formula; symmetry; case; functional; result
tetragonal BaCa4Cd; P4/mmm; +3% biaxial strain parallel to (001); MS-B86bl; "D(E) averaged from about 0.2 eV below to about 0.2 eV above EF 1.012 states/eV per atom; mean in-plane normal stress in the tension-positive convention 0.840 GPa"
orthorhombic Ru7Ir; Cmm2; -; HSE06; D(E) averaged from about 0.2 eV below to about 0.2 eV above EF 0.656 states/eV per atom
W5NbAl2; P-4m2; -; PBEsol; "D(E) averaged from about 0.2 eV below to about 0.2 eV above EF 0.294 states/eV per atom; shear modulus (VRH average) 141.4 GPa; Young's modulus (Voigt–Reuss–Hill average) 357.5 GPa; elastic constant C11 507.2 GPa; elastic constant C12 124.0 GPa; elastic constant C13 131.2 GPa"
cubic TiOsGa2; F-43m; -; BEEF-vdW; "D(E) averaged from about 0.2 eV below to about 0.2 eV above EF 0.203 states/eV per atom; average electron speed at the Fermi level 2.695 10⁵ m/s"
Mo3Rh2Pt; P3m1; -; MS2; D(E) averaged from about 0.2 eV below to about 0.2 eV above EF 1.041 states/eV per atom
tetragonal La6MnZnN2; I4/mmm; -1.2% biaxial strain parallel to (110); vdW-DF2; "D(E) averaged from about 0.2 eV below to about 0.2 eV above EF 0.959 states/eV per atom; spin polarisation in the vicinity of the Fermi level -6.85 %; largest single-site spin moment (m_max) 3.640 Bohr magnetons"
rhombohedral CaRhZn2; R3m; -; HSE06; "D(E) averaged from about 0.2 eV below to about 0.2 eV above EF 0.344 states/eV per atom; average electron speed at the Fermi level 6.246 10⁵ m/s"
orthorhombic ZrAuInSn; Pmmm; -; LDA; "D(E) averaged from about 0.2 eV below to about 0.2 eV above EF 0.431 states/eV per atom; average electron speed at the Fermi level 5.934 10⁵ m/s"
orthorhombic Hf2PtAl3; Cmmm; same cell size and shape as Ti2PtAl3; HSE06; D(E) averaged from about 0.2 eV below to about 0.2 eV above EF 0.395 states/eV per atom
TaVWRu; P4mm; -3% uniaxial strain along [110]; PBEsol; "D(E) averaged from about 0.2 eV below to about 0.2 eV above EF 0.513 states/eV per atom; average electron speed at the Fermi level 3.412 10⁵ m/s; E_strain 11.73 meV/atom; uniaxial tensile stress (negative in compression) -8.248 GPa"
LiS8; P-1; at 3 GPa; r²SCAN+D3(BJ); D(E) averaged from about 0.2 eV below to about 0.2 eV above EF 0.234 states/eV per atom
NiPSe; Pmn21; -; PBEsol+SOC; D(E) averaged from about 0.2 eV below to about 0.2 eV above EF 0.560 states/eV per atom